DFT results

amorphous ternary oxide containing indium and zinc in a mole ratio of 1 to 1, Zn atom (neighbours O at 1.93, 1.95 and 1.97 Å; nearest metal Zn at 2.74 Å; 1.89 Å from the defect) at an O vacancy (charge +1; the missing O was bonded to 1 In and 2 Zn; nearest metals Zn at 1.7 Å, Zn at 1.9 Å, In at 2.1 Å, Zn at 3.4 Å and Zn at 3.5 Å)
functional: HSE06 on r²SCAN geometries
remark: not checked against measurements; a learned potential made the glass; the isotropic part lacks core polarization; this form is never the stable one in HSE06
isotropic ⁶⁷Zn hyperfine coupling: 112 MHz
principal ⁶⁷Zn hyperfine value (smallest in size): 105 MHz
principal ⁶⁷Zn hyperfine value (middle in size): 105 MHz
principal ⁶⁷Zn hyperfine value (largest in size): 126 MHz